Simulation summary

Formula; System; Method; Remark; ⁸⁹Y Fermi contact coupling a_iso [MHz]; Y-89 axial HFCC b (A∥ = a_iso + 2b) [MHz]
C-type O3Y2; defect pair of nitrogen replacing oxygen and an yttrium vacancy, charge 0, spin 1, on the Y site with 6 O at a mean 2.28 Å, about C1 symmetry, nucleus: Y with 5 O at 2.18 to 2.31 Å and 1 N at 2.75 Å, 2.75 Å from the atom with the most spin; r²SCAN on HSE06 geometries; the isotropic part lacks core polarization; -5.24; -1.14